LDA gives ordered Ga0.875Al0.125As (Pm, No. 6) a calculated widest gap near the Fermi level of 0.435 eV and a calculated gap between filled and empty levels of 0.435 eV.
PBEsol predicts that a neutral Th monovacancy in thorium silicate (I4_1/amd, No. 141) (36-atom cell, from the pure elements) has a formation energy of 19.30 eV.